Calculated properties

With BSE on r²SCAN, we obtain for monoclinic Ag2CO3 a X-ray linear dichroism (XLD) at the carbon K edge of 24.70 Mb and a BSE core-exciton binding energy of the first C K-edge peak of 1.2 eV.
Calculations on Sr2OCN2 (No. 72) with BSE on r²SCAN yield a X-ray linear dichroism (XLD) at the carbon K edge of 19.00 Mb and a BSE core-exciton binding energy of the first C K-edge peak of 3.2 eV.
Calculations on MgSn(CO3)2 (R-3) with BSE on r²SCAN yield a X-ray linear dichroism (XLD) at the carbon K edge of 26.10 Mb and a BSE core-exciton binding energy of the first C K-edge peak of 4.8 eV.
With BSE on r²SCAN, we obtain for C2F4 (No. 14) a X-ray linear dichroism (XLD) at the carbon K edge of 14.59 Mb and a BSE core-exciton binding energy of the first C K-edge peak of 7.0 eV.